Computed values

Q: What does transition-state theory on RPBE//r2SCAN+rVV10 give for the reaction Y-O-H* + TiCl4 → Y-O-TiCl3* + HCl (next cycle's ligand exchange; following O-H* + YCp3 → O-Y(C5H5)2* + CpH and then O-Y(C5H5)2* + H2O → O-Y(C5H5)(OH)* + CpH and then O-Y(C5H5)(OH)* + H2O → O-Y(OH)2* + CpH; the grafted Y is bonded to three O and one OH of the surface) on α-cristobalite SiO2(101) slab with 4.9 single Si–OH groups per square nanometer of surface (1.63 nm² supercell) (remark: r2SCAN+rVV10 missed its lab check on barriers; a surface group had already gained or lost an atom, unlike in the equation; the starting fragment isn't quite the equation's)?
A: The log10 of the rate constant (s⁻¹) for reaction from the adsorbed state at 100 °C is 7.2, the log10 of the rate constant (s⁻¹) for reaction from the adsorbed state at 200 °C is 8.4, the log10 of the rate constant (s⁻¹) for reaction from the adsorbed state at 300 °C is 9.2 and the log10 of the rate constant (s⁻¹) for reaction from the adsorbed state at 400 °C is 9.8.

Q: What does transition-state theory on r2SCAN+rVV10 give for the etch step (*N)2(*NH)ZrF + HF(g) + H2O(g) → (*N)2ZrF2···*NH2 + H2O(g) (HF adding across the Zr-N back bond (to *NH), with H2O as the proton's relay; Zr in place of the reacting Si atom; the site also has a dative bond to *NH) on β-Si3N4(0001) with 6.0 × 10¹⁴ NH2/cm² and 6.0 × 10¹⁴ NH/cm² (1.50 nm² surface cell) (remark: this method missed its lab check on barriers; a proton is already shared or passed in the adsorbed state)?
A: The log10 of the rate constant in s⁻¹ for reaction from the adsorbed state at 25 °C is 3.4, the log10 of the rate constant in s⁻¹ for reaction from the adsorbed state at 250 °C is 7.2 and the log10 of the rate constant in s⁻¹ for reaction from the adsorbed state at 600 °C is 9.1.